- NbRuCu4 (F-43m): HSE06 average DOS within approximately ±0.2 eV of the Fermi level 0.428 states/eV per atom
- Hf3Zr3PtLi (R3): r2SCAN+rVV10 average DOS within approximately ±0.2 eV of the Fermi level 1.218 states/eV per atom
- InB4P3Sb2 (R3m), in the InB4P3As2 lattice: r2SCAN+rVV10 average DOS within approximately ±0.2 eV of the Fermi level 0.174 states/eV per atom
- AgSe2Br6 (P-1), pressurized to 1 GPa: LDA average DOS within approximately ±0.2 eV of the Fermi level 0.367 states/eV per atom
- ScMnAu2 (P4/mmm): GGA-PBEsol (remark: not the ground state) average DOS within approximately ±0.2 eV of the Fermi level 0.869 states/eV per atom, Fermi velocity averaged over the Fermi surface 4.117 10⁵ m/s, spin polarization near the Fermi level -30.86 %, largest single-site spin moment (m_max) 3.712 Bohr magnetons, mL (most magnetic element) 0.005 Bohr magnetons
- CsCl-type PdIn, (111)-plane biaxial strain: -1.5%: r²SCAN average DOS within approximately ±0.2 eV of the Fermi level 0.308 states/eV per atom, Fermi velocity averaged over the Fermi surface 11.24 10⁵ m/s, E_strained − E_unstrained 5.155 meV/atom, direction-averaged in-plane stress σip (positive for tension) -3.529 GPa
- UCuSb (P63/mmc): r²SCAN (remark: doubtful: this method may have relaxed the cell to another structure than the given one) average DOS within approximately ±0.2 eV of the Fermi level 0.753 states/eV per atom
- Nb5Co (Cmmm): HSE06 average DOS within approximately ±0.2 eV of the Fermi level 0.699 states/eV per atom
- Cr2B3 (Cmcm), ε_[010] = +0.5%, uniaxial: GGA-PBEsol average DOS within approximately ±0.2 eV of the Fermi level 0.626 states/eV per atom, E_strained − E_unstrained 0.271 meV/atom, stress along the uniaxial loading direction (positive for tension) 2.738 GPa
- Ge3Se4 (C2/m): MS-B86bl average DOS within approximately ±0.2 eV of the Fermi level 0.357 states/eV per atom
- RhSn (Pnma), (100)-plane biaxial strain: -1.2%: r²SCAN average DOS within approximately ±0.2 eV of the Fermi level 0.409 states/eV per atom, E_strained − E_unstrained 2.554 meV/atom, direction-averaged in-plane stress σip (positive for tension) -1.755 GPa
- TiW2NiSi4 (Pm): r2SCAN+rVV10 average DOS within approximately ±0.2 eV of the Fermi level 0.607 states/eV per atom